First-principles data

formula & space group & case & method & remark & result \\
\hline
4H-SiC & - & vacancy on the Si sublattice complexed with Sc substituting for Si, hexagonal and quasi-cubic Si sites, net spin 2 μB at charge -1 and 3 μB at charge -2, metastable configuration at charge -1 & DFT (r2SCAN) & the same atoms are lower as another defect; may be a broken-symmetry spin state; the spin is unsure; the pair isn't bound at some charges; such barriers missed their lab check, and real ones can be far lower & classical capture barrier from the configuration-coordinate curves (electron capture at charge -1) 1.26 eV; Marcus capture barrier (electron capture at charge -1) 1.34 eV; classical capture barrier from the configuration-coordinate curves (hole capture at charge -2) 1.53 eV; Marcus capture barrier (hole capture at charge -2) 1.24 eV \\
o-HfO$_{2}$ & #29 & Sc substituting for Hf, total spin moment of 1 μB in the 0 charge state and 0 μB in the -1 charge state & DFT (r2SCAN) & the same atoms are lower as another defect; from an extrapolated curve; such barriers missed their lab check, and real ones can be far lower & classical capture barrier from the configuration-coordinate curves (hole capture at charge -1) 0.15 eV; Marcus capture barrier (hole capture at charge -1) 0.17 eV \\